Compound  Case  Functional  Remark  Quadrupole coupling C_Q of ⁷¹Ga [MHz]
amorphous InGaZnO4 (cooled at 270 K/ps)  Ga atom (bonded to 4 O; 3.50 Å from the defect) at an O vacancy (charge 0; the missing O was bonded to 2 In and 1 Ga; nearest metals In at 1.7 Å, In at 1.8 Å, Ga at 2.4 Å, Ga at 3.5 Å and In at 3.7 Å)  HSE06 on r2SCAN geometries  such values missed their lab check; a learned potential made the glass; includes a lasting rearrangement of the glass  24.3